Calculated properties

EV93 predicts that KMnCl₃ (P2₁/m, monoclinic) (remark: not the ground state) has a highest spin magnetic moment among all atomic sites of 4.464 μB. Experimentally, KMnCl3 (orthorhombic, Pnma) has an ordered moment of 3.78 μB (for Mn, 1.4 K). HSE06 hybrid DFT predicts that the In₃Se₂S₂(001) surface (C2/m, monoclinic) (19.9 Å film) (remark: doubtful: it includes the strain energy of another functional's geometry) has a surface energy σ of 0.20 J/m2. r2SCAN+SOC gives the TiAuAl(110) surface (F4̄3m, cubic) (6.4 Å film) (remark: doubtful: it includes the strain energy of another functional's geometry) a surface energy σ of 1.97 J/m2. DFT (PBEsol) predicts that Y₂Ge₂Bi (P4/mbm, tetragonal) has a mean density of states in a window of roughly ±0.4 eV centred on E_F of 0.580 states/eV per atom. LDA+SOC gives the (0001) surface of CrCo3 (P63/mmc) (3.9 Å film) (remark: doubtful: it includes the strain energy of another functional's geometry) a surface energy σ of 3.10 J/m2. r2SCAN meta-GGA predicts that KZrTe2 (R3m) has an a-axis lattice constant of 4.155 Å and a lattice parameter c of 25.42 Å. r2SCAN meta-GGA predicts that vanadium substituting for W in W₄Mo₅ (I4/mmm, tetragonal) (12.5% V) has a mean density of states in a window of roughly ±0.4 eV centred on E_F of 0.516 states/eV per atom. HSE12s+SOC predicts that the YWC₂(110) surface (Pnma, orthorhombic) (4.3 Å film) has a work function of 3.72 eV. HSE06 hybrid DFT predicts that Pb₆Se₂SBr₆ (C2/m, monoclinic) has a calculated band gap E_g of 2.06 eV. MGGAC gives the CsRbO(112̄0) surface (R3m, rhombohedral) (10.3 Å film) an electron affinity (EA) of 0.88 eV. HSE06 hybrid DFT predicts that La₂Ru₂Ga₂C (C2/m, monoclinic) has a calculated band gap E_g of 0.00 eV. HSE06+D3(BJ) gives a 2D sheet of TaMoS₄ (Pc, monoclinic) (1 layer) (remark: doubtful: it includes the strain energy of another functional's geometry) a heat of formation of -1.01 eV/atom. HSE06 hybrid DFT predicts that a V_Sn⁰ center in Y₂AgSn (P4/mmm, tetragonal) (32-atom cell) has a mean density of states in a window of roughly ±0.4 eV centred on E_F of 0.666 states/eV per atom. HSE06 hybrid DFT predicts that the (110) surface of Mg4ZnIn5 (P4/mmm) (6.7 Å film) has a calculated band gap E_g of 0.00 eV. DFT (PBEsol) gives a Ge_Sb center in Hf₄AlC₂Sb (P6̄m2, hexagonal) (1 in 4) an energy of substitution of -0.31 eV. r2SCAN meta-GGA gives a Sn_Sc center (site 3 of 4) in YSc₄AlN₆ (P3m1, trigonal) (25% Sn) an a-axis lattice constant of 3.180 Å, a lattice parameter c of 15.74 Å, an average nearest-neighbor distance at the 6-coordinate dopant site of 2.209 Å and a volumetric strain based on volume per atom of 0.908 %.